Calculated properties

RuTaO4 (P-421m); r²SCAN; net magnetic moment μ 0.00 μB/atom
Ba4MnCu4Al (P2_1/m); r²SCAN+rVV10; net magnetic moment μ 0.00 μB/atom
Ta3Hg2C2 (P-3m1); r²SCAN; net magnetic moment μ 0.00 μB/atom
Sc2Se3 (Fddd); r²SCAN+rVV10; net magnetic moment μ 0.00 μB/atom
Cd27Be6Ga2S35 (P1); HSEsol; net magnetic moment μ 0.00 μB/atom
Na4Fe5Ge7O24 (P1); r²SCAN+U; net magnetic moment μ 0.00 μB/atom
CuAlSn2As4 (I-4); r²SCAN; net magnetic moment μ 0.00 μB/atom
RaBaPt (R3m); r²SCAN+rVV10; net magnetic moment μ 0.00 μB/atom
HgTa2S4 (P1); r²SCAN+rVV10; net magnetic moment μ 0.00 μB/atom
CaYNiGa2Si (I-4m2); r²SCAN; net magnetic moment μ 0.00 μB/atom
Na2TlInS4 (P2/m); r²SCAN; net magnetic moment μ 0.00 μB/atom
K2Ge(PO4)2 (P-3); r²SCAN+rVV10; net magnetic moment μ 0.00 μB/atom
Na3SbO4 (P2/c); GGA-PBEsol; net magnetic moment μ 0.00 μB/atom
Pd5PbBi (Cm); LDA; net magnetic moment μ 0.00 μB/atom
AgCd (Pm-3m); r²SCAN+rVV10; net magnetic moment μ 0.00 μB/atom
Ba5Hg3O (P4/nmm); r²SCAN+rVV10; net magnetic moment μ 0.00 μB/atom
La3B3N (P-1); r²SCAN (remark: the magnetic order is undecided); net magnetic moment μ 0.13 μB/atom
Ca9Zn(AsO4)6(O2) (P1); r²SCAN+rVV10; net magnetic moment μ 0.00 μB/atom
Ho2Sn2O7 (Fd-3m); r²SCAN+rVV10 (remark: 4f moments left out); net magnetic moment μ 0.00 μB/atom
Zn8SeS7 (P3m1); r²SCAN+rVV10; net magnetic moment μ 0.00 μB/atom
Cu3VO4 (C2/c); r²SCAN; net magnetic moment μ 0.00 μB/atom
PtTe (R-3m); r²SCAN+D4; net magnetic moment μ 0.00 μB/atom
CsAgI2 (P4/nmm); r²SCAN+rVV10; net magnetic moment μ 0.00 μB/atom
BaFeO4 (Pnma); r²SCAN+U; net magnetic moment μ 0.00 μB/atom